Simulation summary

[DFT-r2SCAN] MgZnO2:Ta (space group Pmc2₁) with Ta substituting 6.25% of Mg, [Ta_Mg] = 1.3×10²¹ cm⁻³, ordered alloy, periodic array of neutral dopants, at the undoped r2SCAN lattice, site symmetry 1 (remark: the same calculation in HSE06 missed its lab check; another form is close in energy, and other methods may prefer it): spin-orbit correction to the optical effective mass m*_opt in a rigid-band model of the pristine host at equal electron density = 0.0 %
[DFT-r2SCAN] BAs (F-43m) with C on 3.12% of the B sites (1.1×10²¹ cm⁻³), periodic array of neutral dopants, at the undoped r2SCAN lattice (remark: the same calculation in HSE06 missed its lab check): spin-orbit correction to the optical effective mass m*_opt in a rigid-band model of the pristine host at equal electron density = 0.0 %
[DFT-r2SCAN] AlP:S (F-43m, N_S = 3.8×10²⁰ cm⁻³, 1.56% of P sites), periodic dopants in the neutral charge state, lattice vectors of the r2SCAN-relaxed undoped host (remark: the same calculation in HSE06 missed its lab check): spin-orbit correction to the optical effective mass m*_opt in a rigid-band model of the pristine host at equal electron density = 0.0 %
[DFT-r2SCAN] GaSb:Te (F-43m, N_Te = 5.5×10²⁰ cm⁻³, 3.12% of Sb sites), ordered neutral dopants, lattice constants fixed at pristine r2SCAN+rVV10 values (remark: the same calculation in HSE06 missed its lab check): spin-orbit correction to the optical effective mass m*_opt in a rigid-band model of the pristine host at equal electron density = 1 %
[DFT-r2SCAN] GaSb (F-43m) with Hg on 3.12% of the Ga sites (5.5×10²⁰ cm⁻³), periodic array of neutral dopants, at the undoped r2SCAN+rVV10 lattice (remark: the same calculation in HSE06 missed its lab check): change in m_opt with SOC relative to without SOC (undoped host, RBA, matched hole density) = 27 %
[DFT-r2SCAN] BP (F-43m) with Ge on 1.56% of the P sites (6.7×10²⁰ cm⁻³), periodic array of neutral dopants, at the undoped r2SCAN lattice (remark: the same calculation in HSE06 missed its lab check): change in m_opt with SOC relative to without SOC (undoped host, RBA, matched hole density) = 2 %
[DFT-r2SCAN] bulk BAs (F-43m) in which Si substitutes for 3.12% of the B (N_Si = 1.1×10²¹ cm⁻³), periodic dopants in the neutral charge state, lattice vectors of the r2SCAN-relaxed undoped host (remark: the same calculation in HSE06 missed its lab check): spin-orbit correction to the optical effective mass m*_opt in a rigid-band model of the pristine host at equal electron density = 0.0 %
[DFT-r2SCAN] InAlP2 (P-4m2) with 6.25% of the P sites occupied by S (1.4×10²¹ cm⁻³), ordered-alloy model, periodic arrangement of neutral dopant atoms, cell size and shape as in the undoped r2SCAN bulk (remark: the same calculation in HSE06 missed its lab check): spin-orbit correction to the optical effective mass m*_opt in a rigid-band model of the pristine host at equal electron density = 1 %
[DFT-r2SCAN] Ti-doped ZnO (P63mc, 1.39% of Zn sites substituted, 5.9×10²⁰ cm⁻³), periodic dopants in the neutral charge state, lattice vectors of the r2SCAN-relaxed undoped host (remark: the same calculation in HSE06 missed its lab check): spin-orbit correction to the optical effective mass m*_opt in a rigid-band model of the pristine host at equal electron density = 0.0 %
[DFT-r2SCAN] MgZnO2 (Pmc21) with Ce on 12.5% of the Mg sites (2.6×10²¹ cm⁻³), ordered alloy, periodic array of neutral dopants, at the undoped r2SCAN lattice (remark: the same calculation in HSE06 missed its lab check): spin-orbit correction to the optical effective mass m*_opt in a rigid-band model of the pristine host at equal electron density = 0.0 %
[DFT-r2SCAN] In-site-doped In2O3 (Ia-3) with [Re]/([Re] + [In]) = 3.12% (9.5×10²⁰ cm⁻³), periodic dopant array (neutral), site among 6 O, lattice not relaxed for doping (undoped r2SCAN), site symmetry -3 (remark: the same calculation in HSE06 missed its lab check): spin-orbit correction to the optical effective mass m*_opt in a rigid-band model of the pristine host at equal electron density = 0.0 %
[DFT-r2SCAN] BP (F-43m) with Si on 6.25% of the B sites (2.7×10²¹ cm⁻³), periodic array of neutral dopants, at the undoped r2SCAN lattice (remark: the same calculation in HSE06 missed its lab check): spin-orbit correction to the optical effective mass m*_opt in a rigid-band model of the pristine host at equal electron density = 0.0 %
[DFT-r2SCAN] CdTe (F-43m) with Na on 1.56% of the Cd sites (2.3×10²⁰ cm⁻³), periodic array of neutral dopants, at the undoped r2SCAN+rVV10 lattice (remark: the same calculation in HSE06 missed its lab check): change in m_opt with SOC relative to without SOC (undoped host, RBA, matched hole density) = 2 %